Calculated properties

We ran r²SCAN on a (110)-oriented LaSc$_2$Al$_3$ surface (P4/mmm) (t$_{film}$ = 9.8 Å) and found that its average distance from each atom to its closest neighbor is 2.966 Å, its z$_{max}$ − z$_{min}$ of the slab's atomic positions is 7.998 Å and its minimum interatomic distance is 2.894 Å. When a (110)-oriented Fe$_4$GaAl$_5$ surface (P4/mmm) (t$_{film}$ = 8.2 Å) is calculated with PBEsol, the average distance from each atom to its closest neighbor is 2.461 Å, the z$_{max}$ − z$_{min}$ of the slab's atomic positions is 7.024 Å and the minimum interatomic distance is 2.389 Å. When a (110)-oriented ScRh$_4$ surface (I4/m) (t$_{film}$ = 8.6 Å) is calculated with r²SCAN, the average distance from each atom to its closest neighbor is 2.608 Å, the z$_{max}$ − z$_{min}$ of the slab's atomic positions is 7.387 Å and the minimum interatomic distance is 2.596 Å. We ran PBEsol on a (11$\bar{2}$0)-oriented film of YCuP (~8 Å thick, indexed on the ordered crystal's axes, outermost Cu replaced by Ag) and found that its average distance from each atom to its closest neighbor is 2.462 Å, its out-of-plane distance between the outermost atoms is 6.801 Å and its substituent–host nearest-neighbor distance in the film is 2.453 Å.